- Pnma GeSe(100) on P63/mmc GaSe(0001): r²SCAN+rVV10 work of interfacial separation 0.292 J/m², minimum atom–atom distance between film and substrate 3.43 angstrom, interface dipole Δ 0.100 eV
- InSb/MgTe on InSb(110): HSE06 + SOC band offset VBM(InSb) − VBM(MgTe) 1.50 eV, calculated bandgap of InSb 0.0771 eV, calculated bandgap of MgTe 2.89 eV
- Cmcm TiSi2(010) on Pm-3m YZn(100): r²SCAN+rVV10 work of interfacial separation 3.95 J/m², minimum atom–atom distance between film and substrate 2.94 angstrom, contact potential Vc 2.12 eV
- Cu(111)/LiYF4(101): r²SCAN+rVV10 (remark: this method failed a lab check: a work of adhesion's change between two substrates) work of separation (WoS) 0.440 J/m², W_adh (upper limit 2 × metal surface energy) 0.438 J/m², Young's contact angle 140 °
- film of KBr(100) [Fm-3m] on BN(110) [F-43m]: r²SCAN+rVV10 with HSE06 band edges band offset VBM(KBr) − VBM(BN) 1.29 eV, band offset CBM(KBr) − CBM(BN) 1.01 eV
- TiN(100) [Fm-3m] on a Sr3As4(010) [Fdd2] substrate: r²SCAN+rVV10 with HSE06 band edges (remark: this method failed a lab check: a barrier's change between two metals on one substrate) n-type barrier height 0.0661 eV, p-type barrier height 1.06 eV
- film of SrS(100) [Fm-3m] on RbMnF3(100) [Pm-3m]: r²SCAN+rVV10 with HSE06 band edges band offset VBM(SrS) − VBM(RbMnF3) 1.53 eV, band offset CBM(SrS) − CBM(RbMnF3) -0.543 eV
- Ta2GaC(0001) [P63/mmc] on a CaTiO3(100) [Pnma] substrate: r²SCAN+rVV10 with HSE06 band edges (remark: this method failed a lab check: a barrier's change between two metals on one substrate) n-type barrier height 0.114 eV, p-type barrier height 3.81 eV
- F-43m BeSe(100) on P-43m Cu3VSe4(100): r²SCAN+rVV10 with HSE06 band edges band offset VBM(BeSe) − VBM(Cu3VSe4) 0.658 eV, band offset CBM(BeSe) − CBM(Cu3VSe4) 2.30 eV
- LaPt2(110) [Fd-3m] on a ZnSe(110) [F-43m] substrate: r²SCAN+rVV10 with HSE06 band edges (remark: this method failed a lab check: a barrier's change between two metals on one substrate) n-type barrier height 0.903 eV, p-type barrier height 1.44 eV
- film of Sc2Se3(001) [Fddd] on RbLaO2(10-14) [R-3m], coincidence cell 3: r²SCAN+rVV10 with HSE06 band edges band offset VBM(Sc2Se3) − VBM(RbLaO2) 2.26 eV, band offset CBM(Sc2Se3) − CBM(RbLaO2) -1.24 eV
- Zn(0001) [P63/mmc] deposited on SrO(100) [Fm-3m]: r²SCAN+rVV10 minimum atom–atom distance between film and substrate 2.03 angstrom, interface dipole Δ 2.10 eV